crystal & space group & system & method & remark & result \\
\hline
brannerite-type V2CdO6 & #12 & interstitial vanadium & r2SCAN with HSE06 band edges & further charges may be stable & double donor level (+2/+1) above Ev 2.98 eV; double donor level (+2/+1) below Ec 0.71 eV \\
Ti3W(PO4)6 & R3 & Al on Ti's site, site 3a at 0 0 0 & r2SCAN with HSE06 band edges & further charges may be stable & number of unpaired spins in charge state 0 1; number of unpaired spins in charge state -1 0.00 \\
In2CuAgSe4 & #82 & (110) face, Se termination above AgIn, from the bulk band edges & hybrid DFT (HSE06) & - & VBM depth below vacuum 5.8 eV \\
SnBi2SrS6 & #146 & (10-11) face, half a layer of S termination above Bi, S and S, from the bulk band edges & r2SCAN+rVV10 & - & electron affinity 4.5 eV \\
3R-MoSeS & - & point defect Se_{Mo} & r2SCAN+rVV10 with HSE06 band edges & - & zero-phonon transition energy for electron capture by the q = 0 defect 0.79 eV; structural relaxation energy after a defect of charge 0 captures an electron 0.05 eV; luminescence peak if a centre of charge 0 captures an electron radiatively 0.74 eV; photoluminescence linewidth at room temperature for recombination of a conduction-band electron with the defect in charge state 0 0.12 eV \\
HfAgKTe2Se & #11 & point defect F_{Se} & r2SCAN+rVV10 with HSE06 band edges & - & donor level (+1/0) above Ev 0.59 eV; donor level (+1/0) below Ec 0.03 eV \\
Sn3PtLa & #65 & (001) face, half a layer of LaSn termination above PtSn2 & DFT (r2SCAN) & - & outward shift δz of outer La atoms with respect to mid-slab -0.41 Å; outward shift δz of outer Sn atoms with respect to mid-slab 0.09 Å \\
AlCuSeS & #24 & point defect V_{Cu}, in the growth limit that most favours this defect & r2SCAN with HSE06 band edges & - & defect formation energy at the valence band maximum (q = 0) 0.77 eV; defect formation energy at the valence band maximum (q = -1) 0.92 eV \\
ordered Hf0.25Ti0.75O2 & #2 & point defect Al_{Hf} & hybrid DFT (HSE06) & - & transition level (+1/−1) above Ev 1.43 eV; transition level (+1/−1) below Ec 2.63 eV \\
ReBa2LiN4 & #11 & (001) face, Ba termination above LiN, from the bulk band edges & DFT (r2SCAN) & - & electron affinity 1.0 eV \\
β-Si3N4 & P63/m & C on N's site next to Si on N's site & hybrid DFT (HSE06) & the host may rearrange around C_N–Si_N(+2) & metastable triple donor level (+3/+2) above Ev 0.03 eV; metastable triple donor level (+3/+2) below Ec 5.74 eV; metastable double donor level (+2/+1) above Ev 0.89 eV; metastable double donor level (+2/+1) below Ec 4.88 eV \\
Al3AgAs2Te2 & #115 & point defect V_{Ag}, in the growth limit that most favours this defect & r2SCAN+rVV10 with HSE06 band edges & - & ΔHf (EF = E_VBM + Eg/2) -0.49 eV \\